amorphous InGaZnO4 of low density (5.24 g/cm³), In atom (bonded to 7 O at 2.11 to 2.63 Å), defect-free, quenched sample 2 / DFT (r2SCAN) (remark: such values missed their lab check, which had only other elements; a learned potential made the glass) / ¹¹⁵In NQCC (C_Q): 181 MHz / electric-field-gradient (EFG) asymmetry η: 0.86
vacuum-separated Hf₀.₅Zr₀.₅O₂ (100) slab containing 6 cation planes and constructed from the non-centrosymmetric orthorhombic structure (space group Pca2_1), +1.5% in-plane biaxial strain, no adsorbates, polar axis along [001], Hf and Zr on alternating planes / r2SCAN+rVV10 (remark: not checked against measurements) / normal stress along the film's 5.11 Å in-plane cell edge for bulk material under identical strain (compression negative): 6.57 GPa / in-plane stress perpendicular to the 5.11 Å cell edge in the bulk crystal at the same strain (tensile positive): 6.76 GPa / magnitude of the in-plane shear component of the bulk stress tensor at the same strain (x along the 5.11 Å cell vector): 0.01 GPa